First-principles data

Calculations on a neutral P-on-In antisite defect (next to 4 As) in Al5In2P2As5 (space group Cm) (42-atom supercell, referenced to the pure elements) with DFT-r2SCAN yield a ΔE_f of 2.37 eV.
With r²SCAN+rVV10, we obtain for a neutral Te vacancy (next to 5 Pb and 1 Sr) in SrPb3Te4 (space group Cmmm) (32-atom cell, from the pure elements) (remark: doubtful: it includes the strain energy of another functional's geometry) a ΔE_f of 2.87 eV.
Calculations on a neutral missing O atom in LuRbO2 (space group P6_3/mmc) (32-atom supercell, referenced to the pure elements) with vdW-DF-C09 (remark: doubtful: it includes the strain energy of another functional's geometry) yield a ΔE_f of 7.29 eV.
Calculations on a neutral missing Si atom (4-fold site) in AlYSi2 (space group P-3m1) (32-atom supercell, referenced to the pure elements) with DFT-PBEsol (remark: doubtful) yield a ΔE_f of 1.43 eV.
With BEEF-vdW, we obtain for a neutral Al-on-Cu antisite defect in AlCuTi4 (space group P4/mmm) (24-atom supercell, referenced to the pure elements) a ΔE_f of -0.32 eV.
Calculations on a neutral P-on-Ga antisite defect in AlGaB2P4 (space group Cm) (32-atom supercell, referenced to the pure elements) with PET-OMat-S (machine-learned potential) yield a ΔE_f of 1.89 eV.
With mBEEF, we obtain for a neutral Cs vacancy in Cs2PdI2Cl4 (space group I4/mmm) (36-atom cell, from the pure elements) (remark: doubtful: it includes the strain energy of another functional's geometry) a ΔE_f of 4.99 eV.
With optB88-vdW, we obtain for a neutral missing Ca atom in TaBiCa2O6 (space group R-3) (30-atom supercell, referenced to the pure elements) (remark: doubtful: it includes the strain energy of another functional's geometry) a ΔE_f of 7.65 eV.
With DFT-r2SCAN, we obtain for a neutral Cd vacancy in UCdO4 (space group Cmmm) (24-atom cell, from the pure elements) a ΔE_f of 6.10 eV.
Calculations on a neutral missing Pd atom in Ni3PdCo4 (space group C2/m) (32-atom supercell, referenced to the pure elements) with DFT-PBEsol yield a ΔE_f of 1.41 eV.
Calculations on a neutral Zn-on-Ge antisite defect in ZnCaGe (space group P6_3/mmc) (24-atom supercell, referenced to the pure elements) with DFT-HSE06 (remark: doubtful: it includes the strain energy of another functional's geometry) yield a ΔE_f of 1.56 eV.
With DFT-r2SCAN, we obtain for a neutral missing Al atom (3-fold site) in Al5Ba5Si (space group P-6m2) (44-atom supercell, referenced to the pure elements) a ΔE_f of 1.22 eV.
Calculations on a neutral Se-on-Sn antisite defect in SnK2Se3 (space group P-1) (36-atom supercell, referenced to the pure elements) with DFT-PBEsol yield a ΔE_f of 1.92 eV.
Calculations on a neutral Hf-on-Zr antisite defect (site 2 of 2) in TiZr2HfS8 (space group Cm) (24-atom supercell, referenced to the pure elements) with HSE06+D3(BJ) (remark: doubtful: it includes the strain energy of another functional's geometry) yield a ΔE_f of -0.09 eV.
With DFT-HSE06, we obtain for a neutral Ca-on-Al antisite defect in Al4Mg8Ca (space group C2/m) (26-atom supercell, referenced to the pure elements) (remark: doubtful: it includes the strain energy of another functional's geometry) a ΔE_f of 1.13 eV.
With DFT-r2SCAN, we obtain for a neutral missing In atom in InBa2Te4 (space group P2_1/m) (28-atom supercell, referenced to the pure elements) (remark: doubtful: the k-mesh, or the interpolation on it, may be too coarse) a ΔE_f of 3.16 eV.
Calculations on a neutral missing F atom in ZnSrSbF (space group P4/nmm) (32-atom supercell, referenced to the pure elements) with DFT-r2SCAN yield a ΔE_f of 6.55 eV.
Calculations on a neutral missing Ti atom in TiHfAsP (space group P6_3mc) (32-atom supercell, referenced to the pure elements) with optB88-vdW (remark: doubtful: it includes the strain energy of another functional's geometry) yield a ΔE_f of 2.95 eV.
With DFT (LDA), we obtain for a neutral F interstitial defect in AlGa5InAs7 (space group R3m) (42-atom supercell, referenced to the pure elements) (remark: doubtful: it includes the strain energy of another functional's geometry) a ΔE_f of -3.05 eV.
With PET-MAD-S 1.6 (machine-learned potential), we obtain for a neutral W vacancy in NbW2MoB4 (space group Amm2) (24-atom cell, from the pure elements) a ΔE_f of 1.96 eV.
Calculations on a neutral missing As atom (9-fold site) in ZrHfGe2As2 (space group P4mm) (24-atom supercell, referenced to the pure elements) with SevenNet-l3i5 (machine-learned potential) yield a ΔE_f of 2.41 eV.
Calculations on a neutral missing W atom in Al2MoW (space group P4mm) (32-atom supercell, referenced to the pure elements) with DFT-HSE06 (remark: doubtful: it includes the strain energy of another functional's geometry) yield a ΔE_f of 2.91 eV.
With MACE-MPA-0 (machine-learned potential), we obtain for a neutral missing Sb atom in Cu2AgSbTe4 (space group I-42m) (40-atom supercell, referenced to the pure elements) a ΔE_f of 1.57 eV.
Calculations on a neutral K-on-Cs antisite defect in KCsO (space group C2/m) (36-atom supercell, referenced to the pure elements) with DFT-PBEsol yield a ΔE_f of 0.12 eV.
With PET-OMat-S+D3(BJ) (machine-learned potential), we obtain for a neutral H interstitial defect in GaIn5N6 (space group P2) (24-atom supercell, referenced to the pure elements) a ΔE_f of 0.64 eV.
With DFT-PBEsol, we obtain for a neutral missing In atom (site 6 of 6) in In3N2P (space group P3m1) (36-atom supercell, referenced to the pure elements) a ΔE_f of 4.55 eV.
With DFT-HSE06, we obtain for a neutral C interstitial defect in IrTiGe (space group P-6m2) (36-atom supercell, referenced to the pure elements) (remark: doubtful: it includes the strain energy of another functional's geometry) a ΔE_f of 1.66 eV.
With DFT (LDA), we obtain for a neutral missing Y atom in ScY2N3 (space group Cmc2_1) (36-atom supercell, referenced to the pure elements) (remark: doubtful: it includes the strain energy of another functional's geometry) a ΔE_f of 9.45 eV.
With PET-OMat-S (machine-learned potential), we obtain for a neutral C interstitial defect in titanium monotelluride (space group I4_1md) (36-atom supercell, Ti-rich conditions) a ΔE_f of 1.95 eV.
With rVV10, we obtain for a neutral missing Pt atom in PtHf2S6 (space group P-3m1) (36-atom supercell, referenced to the pure elements) a ΔE_f of 3.73 eV.
With DFT-PBEsol, we obtain for a neutral missing Au atom (site 4 of 7) in InCuAu14 (space group Amm2) (32-atom supercell, referenced to the pure elements) a ΔE_f of 0.47 eV.
With DFT-PBEsol, we obtain for a neutral missing Rh atom (next to 3 Ga and 6 U) in GaRhU (space group P-62m) (27-atom supercell, referenced to the pure elements) a ΔE_f of 1.91 eV.